SnPbGe2Bi4Te10 (P1, no. 1)
functional: DFT-LDA
remark: doubtful: it includes the strain energy of another functional's geometry
energy of mixing from SnGeBi2Te5 and PbGeBi2Te5 in the P1 structure: 0.313 meV/atom